Calculated properties

crystal	case	theory	remark	result
an isolated pair of neutral He and Xe atoms	lowest electronic state found, relative to the separate atoms	scalar-relativistic ωB97M-V	the same calculation in r2SCAN missed its lab check on noble gases' repulsion below 80 eV	interaction energy (0.1 Å apart) 7222.0 eV; interaction energy (0.125 Å apart) 5004.8 eV; interaction energy (0.15 Å apart) 3669.6 eV; interaction energy (0.2 Å apart) 2196.9 eV; interaction energy (0.25 Å apart) 1411.6 eV; interaction energy (0.3 Å apart) 945.5 eV
dissociative electron attachment to gas-phase CF$_{3}$CH$_{2}$OH yielding rearranged CF$_{3}$CHOH⁻ and H	parent molecule: 2,2,2-trifluoroethanol	CCSD(T)//ωB97X-D3(BJ)	not checked against measurements	thermochemical threshold energy at 0 K 1.70 eV